Calculated properties

Within RPBE ΔSCF on r2SCAN+rVV10 geometries, a surface Cu atom (bonded to H and 9 Cu; level with the adsorbate-free surface's top heavy atom; one of 3 alike) beside reacted GeH4 (split into GeH3 (on Cu) and H (on Cu)) on clean Cu(111) (surface concentration Γ = 1.14 nm⁻²) (remark: its lab check passed, but had no case like this; other products may be lower) is found to have a core-level Cu 2p3/2 binding energy (from the Fermi level, calibrated to one measured line) of 932.71 eV and a core-level Cu 2p3/2 binding-energy shift (relative to the substrate's own line) of -0.11 eV.